[r²SCAN + T-matrix and Boltzmann transport] beta-gallium oxide (C2/m), Ga-site K, octahedral Ga site, charge -2, no free-carrier scattering, 1e20 defects/cm³ (remark: this method missed its lab check on dopants that give free carriers; the defect's scattering is probably a little low; the longest shear waves are probably too slow): average phonon-defect scattering rate at 1 THz = 0.80 ns⁻¹